Calculated properties

We ran DFT-HSE06 on Mg2NbN3 (C2/c, #15) and found that its heat of formation is -1.10 eV per atom.